Simulation summary

When diffusion of the Ni self-interstitial along the coincidence interface of Si-terminated NiSi2(111) with Ta-terminated WC-type TaN(0001) (matched at 7:12 surface cells, rotated by 10.9°, TaN strained by -1% and -1%) is calculated with r2SCAN (remark: this method missed its lab check; an idealized interface), the defect segregation energy with respect to bulk NiSi2 (negative = bound) is -1.80 eV.

When diffusion of the Si vacancy along the metastable form of the coincidence interface of Si-terminated NiSi2(111) with N-terminated TiN(111) (matched at 7:12 surface cells, rotated by 10.9°, TiN strained by -2.8% and -2.8%) is calculated with r2SCAN (remark: this method missed its lab check; an idealized interface; the clean interface may be only metastable), the defect segregation energy with respect to bulk NiSi2 (negative = bound) is -0.03 eV.

When diffusion of the Si self-interstitial along the Σ5 (210)[001] symmetric tilt grain boundary in fluorite NiSi2 is calculated with r2SCAN (remark: not checked against measurements; the defect's lowest form includes an antisite, and might come apart), the defect segregation energy with respect to bulk NiSi2 (negative = bound) is -3.88 eV.

When diffusion of the Si self-interstitial along the coincidence interface of Si-terminated NiSi2(111) with Si-terminated 3C-SiC(111) (matched at 9:13 surface cells, rotated by 13.9°, SiC strained by 2.9% and 2.9%) is calculated with r2SCAN (remark: this method missed its lab check; an idealized interface; the defect's lowest form includes an antisite, and might come apart), the defect segregation energy with respect to bulk NiSi2 (negative = bound) is -2.71 eV.